First-principles data

Crystal; Symmetry; System; Method; Remark; Result
cubic TiAuZnIn; F-43m, No. 216; -; LDA; -; "density of electronic states g(E) within roughly 0.2 eV on either side of the Fermi level 0.856 states/eV per atom; average Fermi velocity 2.199 10⁵ m/s"
cubic Pd2AgSn; Fm-3m, No. 225; -; v2-sregTM; -; "density of electronic states g(E) within roughly 0.2 eV on either side of the Fermi level 0.384 states/eV per atom; average Fermi velocity 9.409 10⁵ m/s"
rhombohedral Al5N2As2Sb; R3m, No. 160; in the Ga5N2As2Sb lattice; r²SCAN; doubtful; density of electronic states g(E) within roughly 0.2 eV on either side of the Fermi level 0.061 states/eV per atom
hexagonal SrPt3In2; P6/mmm, No. 191; -; PBEsol+SOC; -; density of electronic states g(E) within roughly 0.2 eV on either side of the Fermi level 0.289 states/eV per atom
cubic CaCu2In; Fm-3m, No. 225; -; HSE06; -; "density of electronic states g(E) within roughly 0.2 eV on either side of the Fermi level 0.392 states/eV per atom; average Fermi velocity 8.557 10⁵ m/s"
orthorhombic Ru3PdAl4; Pmmm, No. 47; -; PBEsol; -; "density of electronic states g(E) within roughly 0.2 eV on either side of the Fermi level 0.525 states/eV per atom; Hill shear modulus 112.2 GPa; VRH-averaged elastic modulus E 285.3 GPa; Hill-averaged Poisson ratio 0.272; longitudinal sound velocity vl (polycrystalline) 6.660 km s⁻¹; polycrystalline shear wave velocity 3.729 km s⁻¹"
tetragonal ZrPtPd2; P4/mmm, No. 123; -; HSE06; doubtful: the average over energy may be far from the value at the Fermi level itself, and can even change the other way; "density of electronic states g(E) within roughly 0.2 eV on either side of the Fermi level 0.176 states/eV per atom; average Fermi velocity 4.368 10⁵ m/s"
rhombohedral SnGe2C; R3m, No. 160; (0001) biaxial strain, ε = +1%; PBEsol; -; "density of electronic states g(E) within roughly 0.2 eV on either side of the Fermi level 0.071 states/eV per atom; ΔE vs. the undeformed cell 2.447 meV atom⁻¹; average in-plane stress (tensile positive) 2.021 GPa"